Simulation summary

In4Ga2Se5S [P3m1] was studied in r2SCAN+D3(BJ), where its hole mass (harmonic mean over directions) equals 0.262 m_e.

SeO2 [P4_2/mbc] was studied in HSE06+D3(BJ), where its theoretical smallest direct gap equals 5.312 eV and its median energy of the optical transitions equals 8.549 eV.